First-principles data

| compound | system | functional | remark | vertical electron affinity [eV] | anion vertical detachment energy [eV] |
|---|---|---|---|---|---|
| gaseous InF2I | name: difluoroiodoindium | ωB97M-V//ωB97X-D3(BJ) | not checked against measurements; probably a little low, as the bonds to iodine come out too short | 1.22 | 3.34 |